crystal & space group & case & functional & result \\
\hline
YMgCuP2 & P3m1 & at 300 kelvin & r²SCAN & lattice thermal conductivity along the a axis 2.9 W/m·K; LTC along the b-axis 2.9 W/m·K; lattice thermal conductivity along the c axis 1.5 W/m·K \\
Fr2Ti2O5 & C2/m & at 300 K & r2SCAN+U & lattice thermal conductivity along the a axis 2.9 W/m·K; LTC along the b-axis 3.8 W/m·K; lattice thermal conductivity along the c axis 1.4 W/m·K \\
CaGeSeO6 & P-31c & at 600 kelvin & r²SCAN & lattice component of thermal conductivity (κl) 6.3 W/m·K; isotope-pure lattice thermal conductivity (LTC) 6.3 W/m·K; κph with boundary scattering for 100 nm grains 5.0 W/m·K; lattice thermal diffusivity 1.9 mm²/s; volumetric specific heat at constant volume 3.22 MJ/(m³ K); anharmonic phonon linewidth as a percentage of phonon frequency (weighted by heat capacity) 2.2 \\
La3SbO3 & C2/m & at 300 kelvin & r²SCAN & lattice thermal conductivity along the a axis 2.1 W/m·K; LTC along the b-axis 3.8 W/m·K; lattice thermal conductivity along the c axis 1.8 W/m·K \\